First-principles data

At the MACE-MPA-0+D3(BJ) (machine-learned potential) level, MgZnAl4O8 in F-43m shows a bulk modulus B0 of 204 GPa. At the MACE-MPA-0+D3(BJ) (machine-learned potential) level, HfPtS₂Se₂ in Pm shows a bulk modulus B0 of 39 GPa.